Calculated properties

1. a-SiO₂ slab carrying 1.4 free OH per nm² of surface, etch step (*O)SiF3 + HF(g) + H2O(g) → *OH + H2O(g) + SiF4(g) (HF breaking the last Si-O back bond, with H2O as the proton's relay; once the site has reacted with 2 HF), at the silicon atom originally bound to fluorine at 1.56, 1.57 and 1.58 Å and to oxygen at 1.59 Å, with the 1.59 Å bond being cleaved, 1.45 nm² slab model: HSE06-D3(BJ)//r²SCAN+rVV10 with a CCSD(T) cluster correction (remark: r2SCAN+rVV10 missed its lab check on barriers; one patch of a glass that a learned potential made; one site of one small amorphous model; the surface is metastable, as it has a lower form) activation energy from the adsorbed state 0.59 eV, transition-state energy relative to the separated reactants -0.54 eV, energy barrier for the back reaction from the adsorbed product complex 0.49 eV, effective activation energy Ea,eff (largest rise from any state to any subsequent state, desorption included) 1.18 eV
2. monolayer MoS2, with one top S in 16 missing, etch step O2(g) → O (on 1 Mo and 1 S) + O (on 3 Mo) (O2 breaking its O-O bond), 1.40 nm² cell: r²SCAN+rVV10 (remark: not checked against measurements; a lower path may exist; a spin crossing wasn't calculated) activation energy from the adsorbed state 1.05 eV, transition-state energy relative to the separated reactants -1.18 eV, reverse activation barrier 2.72 eV